DFT results

CsRbBr4 [C2/m] was studied in DFT (r2SCAN), where its maximum phonon frequency at Γ (simulation cell) equals 209.1 cm⁻¹ and its excess enthalpy over a mechanical mixture of C2/m CsBr2 and C2/m RbBr2 equals 2.946 meV/atom.
scheelite SrWO4 [I41/a] was studied in hybrid DFT (HSE06), where its maximum phonon frequency at Γ (simulation cell) equals 955.3 cm⁻¹.
triclinic Ta2CoRh3 [P-1, No. 2] was studied in SevenNet-0 (machine-learned potential), where its maximum phonon frequency at Γ (simulation cell) equals 188.0 cm⁻¹ and its excess enthalpy over a mechanical mixture of C2/m TaRh2 and C2/m TaCo2 equals 53.15 meV/atom.
Within MACE-MPA-0 (machine-learned potential), tetragonal LaLuNb2O8 [I-4, No. 82] is found to have a maximum phonon frequency at Γ (simulation cell) of 776.5 cm⁻¹.
KNaZr2O6 [Cm] was studied in r2SCAN+D3(BJ), where its maximum phonon frequency at Γ (simulation cell) equals 960.4 cm⁻¹.
trigonal Pb3STe2 [P-3m1, No. 164] was studied in DFT-LDA, where its maximum phonon frequency at Γ (simulation cell) equals 180.8 cm⁻¹.
Within DFT (r2SCAN), tetragonal Cs2BaSrBi2 [P-4m2, No. 115] is found to have a maximum phonon frequency at Γ (simulation cell) of 122.7 cm⁻¹ and an excess enthalpy over a mechanical mixture of P4/nmm CsSrBi and P4/nmm CsBaBi of 8.076 meV/atom.
hexagonal tungsten digermanide [P6222, No. 180] was studied in hybrid DFT (HSE06), where its maximum phonon frequency at Γ (simulation cell) equals 261.4 cm⁻¹.
Within DFT (PBEsol), cubic MgCd3Te4 [P-43m, No. 215] is found to have a maximum phonon frequency at Γ (simulation cell) of 244.5 cm⁻¹ and an excess enthalpy over a mechanical mixture of F-43m CdTe and F-43m MgTe of 2.335 meV/atom.
Si2SnGe [Cc] was studied in DFT-LDA, where its maximum phonon frequency at Γ (simulation cell) equals 490.1 cm⁻¹.
tetragonal BaAg2O2 [I41/amd, No. 141] was studied in DFT (r2SCAN), where its maximum phonon frequency at Γ (simulation cell) equals 518.4 cm⁻¹.
trigonal bismuth sulfoiodide [P3m1, No. 156] was studied in PET-OMat-S+D3(BJ) (machine-learned potential), where its maximum phonon frequency at Γ (simulation cell) equals 242.0 cm⁻¹.
Within DFT-LDA, tetragonal LiAg3Sr4As4 [I-42m, No. 121] is found to have a maximum phonon frequency at Γ (simulation cell) of 366.6 cm⁻¹ and an excess enthalpy over a mechanical mixture of P4/nmm LiSrAs and P4/nmm AgSrAs of -6.430 meV/atom.
rhombohedral Y2CSe [R-3m, No. 166] was studied in SevenNet-l3i5 (machine-learned potential), where its maximum phonon frequency at Γ (simulation cell) equals 400.0 cm⁻¹.
Within DFT (PBEsol), orthorhombic Ga3BP3Sb [Amm2, No. 38] is found to have a maximum phonon frequency at Γ (simulation cell) of 619.0 cm⁻¹.
Within AM05, cubic CsLi3Br4 [Pm-3m, No. 221] is found to have a maximum phonon frequency at Γ (simulation cell) of 177.2 cm⁻¹.
Within DFT (r2SCAN), Lu2S3 [P21/m] is found to have a maximum phonon frequency at Γ (simulation cell) of 329.3 cm⁻¹.
Within hybrid DFT (HSE06), monoclinic AlGa3SnAs2Se [Cm, No. 8] is found to have a maximum phonon frequency at Γ (simulation cell) of 350.2 cm⁻¹ and an excess enthalpy over a mechanical mixture of I-42m Ga4SnAs2Se and I-42m Al4SnAs2Se of -0.564 meV/atom.
Within DFT (PBEsol), RbIO3 [R3m] (on the lattice of KIO3) is found to have a maximum phonon frequency at Γ (simulation cell) of 758.8 cm⁻¹.
Within DFT (r2SCAN), monoclinic TlGaCl2F4 [C2/m, No. 12] is found to have a maximum phonon frequency at Γ (simulation cell) of 516.9 cm⁻¹.
In3AlN2P2 [Amm2] was studied in PET-OMAD-S (machine-learned potential), where its maximum phonon frequency at Γ (simulation cell) equals 493.0 cm⁻¹.
Cs2AcLaSeS3 [Pm] was studied in DFT (r2SCAN), where its maximum phonon frequency at Γ (simulation cell) equals 235.3 cm⁻¹ and its excess enthalpy over a mechanical mixture of P2/m Cs2AcLaS4 and P2/m Cs2AcLaSe4 equals 1.383 meV/atom.
Within hybrid DFT (HSE06), triclinic Cu2InAlSe3S [P1, No. 1] is found to have a maximum phonon frequency at Γ (simulation cell) of 407.3 cm⁻¹ and an excess enthalpy over a mechanical mixture of I-4 Cu2InAlS4 and I-4 Cu2InAlSe4 of 3.555 meV/atom.
tetragonal BeZnSnPbAs4 [I-4, No. 82] was studied in DFT (r2SCAN), where its maximum phonon frequency at Γ (simulation cell) equals 505.6 cm⁻¹ and its excess enthalpy over a mechanical mixture of I-4 BeZnSn2As4 and I-4 BeZnPb2As4 equals -2.457 meV/atom.